First-principles data

We ran DFT (PBEsol) on Li2InPb (#194) (remark: doubtful: differences from other cells or methods may come from unequal k-meshes, smearings or other settings) and found that its minimum optical phonon frequency ω_min at the Γ point (imaginary modes negative) is -51.34 1/cm.
When Pt3CuAl4 (#146) is calculated with PET-OMat-S (machine-learned potential), the minimum optical phonon frequency ω_min at the Γ point (imaginary modes negative) is 80.20 1/cm.